{"compound": "tetragonal Nb3Si", "measured": "density = 7.53 g/cm³ (Ti3P type)", "method": "r2SCAN+rVV10", "volumetric mass density [g/cm3]": 7.53, "energy above the lowest-energy combination of other phases [meV atom⁻¹]": 13, "atomisation energy per atom [eV per atom]": 6.77, "density of states at the Fermi energy [per eV per atom]": 0.59}
{"compound": "Ba3Sb2O6", "space_group": "P-1", "method": "r²SCAN", "volumetric mass density [g/cm3]": 5.57, "energy above the lowest-energy combination of other phases [meV atom⁻¹]": -35, "atomisation energy per atom [eV per atom]": 4.97}
{"compound": "LiAu31S16", "space_group": "R-3m", "system": "nonmagnetic calculation", "method": "B3LYP", "volumetric mass density [g/cm3]": 8.73}
{"compound": "rhombohedral KNbO3", "space_group": "R3m", "measured": "KNbO3 (perovskite type): density = 4.62 g/cm³ (X-ray cell volume)", "method": "r2SCAN+rVV10", "volumetric mass density [g/cm3]": 4.65, "energy above the lowest-energy combination of other phases [meV atom⁻¹]": -90, "atomisation energy per atom [eV per atom]": 6.08}
{"compound": "Ca3Au3In", "space_group": "Pnma", "method": "GGA-PBEsol", "volumetric mass density [g/cm3]": 8.26, "energy above the lowest-energy combination of other phases [meV atom⁻¹]": -6, "density of states at the Fermi energy [per eV per atom]": 0.46}
{"compound": "Pt32N", "space_group": "Pm-3m", "system": "no spin", "method": "r²SCAN", "volumetric mass density [g/cm3]": 20.81, "atomisation energy per atom [eV per atom]": 5.54, "density of states at the Fermi energy [per eV per atom]": 1.627}
{"compound": "La4Ni3RuSi4", "space_group": "Pmm2", "method": "r²SCAN", "volumetric mass density [g/cm3]": 6.30, "energy above the lowest-energy combination of other phases [meV atom⁻¹]": 68, "atomisation energy per atom [eV per atom]": 5.26, "density of states at the Fermi energy [per eV per atom]": 0.79}
{"compound": "AgF2", "space_group": "Pbcn", "measured": "AgF2 (orthorhombic, Pbca): density = 5.942 g/cm³", "method": "r2SCAN+rVV10", "volumetric mass density [g/cm3]": 6.25, "energy above the lowest-energy combination of other phases [meV atom⁻¹]": 47, "atomisation energy per atom [eV per atom]": 2.94}